Calculated properties

TiGe2O6 (C2, #5), (001) slab, slab thickness = 17.6 Å | PBE (remark: doubtful) | smallest interatomic separation 1.752 Å
LaAuO2 (R-3m) | PBE (remark: doubtful) | smallest interatomic separation 2.024 Å
hafnium titanium silicide (HfTiSi4) (P2/c, #13) | PBEsol | smallest interatomic separation 2.512 Å
Ga3Al2P4As (Cm) | PBEsol | smallest interatomic separation 2.354 Å